Re on C's site in C in Fd-3m (charge +1, spin 1, about Td symmetry, nucleus: C with 3 C at 1.51 Å and 1 Re at 1.85 Å, 1.85 Å from the atom with the most spin, mean of 4 alike) was studied in PBEsol on HSE06 geometries, where its carbon-13 contact hyperfine coupling equals -10.6 MHz, its ¹³C anisotropic hyperfine parameter b (A∥ = a + 2b) equals -0.01 MHz and its spin-up minus spin-down electron count in the atom's Voronoi cell equals 0.042 electrons. Interstitial Au in 4H-SiC in P63mc (4H polytype, charge 0, spin 1/2, about C1 symmetry, nucleus: C with 4 Si at 1.83 to 1.90 Å, 1.83 Å from the atom with the most spin) was studied in PBEsol on HSE06 geometries (remark: this charge is never the stable one), where its carbon-13 contact hyperfine coupling equals 29.6 MHz, its ¹³C anisotropic hyperfine parameter b (A∥ = a + 2b) equals 3.75 MHz and its spin-up minus spin-down electron count in the atom's Voronoi cell equals 0.044 electrons.